Cu3AsS4 (P-43m, cubic), Sc-for-Cu substitution, sublattice concentration 1/12 by mBEEF (remark: doubtful: the cell isn't fully relaxed) => substitution energy -2.9 eV